amorphous SiO2 with 4.1 OH per nm², O atom (in a molecule with no bond to the surface; bonded to H and C; accepting an H bond from O, donating an H bond to O) of intact adsorbed MeOH, coverage 0.69 per nm² by r2SCAN ΔSCF on r2SCAN+rVV10 geometries (remark: its lab check passed, but had no case like this; one small patch, and a learned potential made the glass; the surface is metastable, as it has a lower form) → oxygen 1s ionisation energy referred to the adsorbate-free surface's vacuum level after calibration against a single measured line 538.78 eV, O 1s chemical shift referenced to the substrate's own O 1s line 0.57 eV, O 1s core-level shift excluding final-state screening, relative to the same line of the substrate 0.02 eV, final-state contribution to the O 1s core-level shift relative to the substrate peak 0.55 eV
hydroxylated α-Al2O3(0001) surface with 15.3 bridging OH groups per nm², surface O atom (bonded to H and Al, and to Sn of the adsorbate; donating an H bond to O; 0.7 Å above the adsorbate-free surface's top heavy atom) beside intact adsorbed SnF4, adsorption density 0.73 nm⁻² by r2SCAN ΔSCF on r2SCAN+rVV10 geometries (remark: its lab check passed, but had no case like this; at best metastable, as a reacted form is lower; a bond of the surface opens) → oxygen 1s ionisation energy referred to the adsorbate-free surface's vacuum level after calibration against a single measured line 535.93 eV, O 1s chemical shift referenced to the substrate's own O 1s line 1.69 eV, O 1s core-level shift excluding final-state screening, relative to the same line of the substrate 1.24 eV, final-state contribution to the O 1s core-level shift relative to the substrate peak 0.45 eV
amorphous InGaZnO4 with 6.9 OH groups/nm², surface O atom (bonded to Ga, and to Si of the adsorbate; 0.4 Å below the adsorbate-free surface's top heavy atom; one of 2 alike) beside the adsorbed product of the step O-H* + O-SiMe2(NMe2)* → (O)2SiMe2* + HNMe2 (earlier: SiMe2(NMe2)2 binds at O-H and loses NMe2 as HNMe2), adsorption density 0.86 nm⁻² by PBEsol ΔSCF on r2SCAN+rVV10 geometries (remark: its lab check passed, but had no case like this; one small patch, and a learned potential made the glass; the surface is metastable, as it has a lower form; the product may have lower forms) → oxygen 1s ionisation energy referred to the adsorbate-free surface's vacuum level after calibration against a single measured line 535.43 eV, O 1s chemical shift referenced to the substrate's own O 1s line 0.79 eV
pristine monoclinic HfO2(-111), surface O atom (bonded to 3 Hf; 1.0 Å below the surface's top heavy atom; one of 6 alike) by r2SCAN ΔSCF on r2SCAN+rVV10 geometries (remark: its lab check passed, but had no case like this) → E_B(O 1s) (E_vac = 0, calibrated to one experimental line) 535.04 eV, O 1s chemical shift referenced to the substrate's own O 1s line -0.44 eV, O 1s core-level shift excluding final-state screening, relative to the same line of the substrate -0.62 eV, final-state contribution to the O 1s core-level shift relative to the substrate peak 0.18 eV
(OH + H)/Si(100)-(2×1) (one pair per dimer, all OH on one side of the row), O atom (in C4H8O; bonded to C, and to Si of the surface) of reacted butanal (inserted into a surface Si-Si bond), adsorption density 0.85 nm⁻² by HSE06 ΔSCF on r2SCAN+rVV10 geometries (remark: other products may be lower) → oxygen 1s ionisation energy referred to the adsorbate-free surface's vacuum level after calibration against a single measured line 536.03 eV
bare Ru(0001), O atom (bonded to O, and to 2 Ru of the surface) of intact adsorbed O2, coverage 0.99 per nm² by r2SCAN ΔSCF on r2SCAN+rVV10 geometries (remark: at best metastable, as a reacted form is lower) → Fermi-referenced O 1s XPS binding energy calibrated to a single measured peak 531.04 eV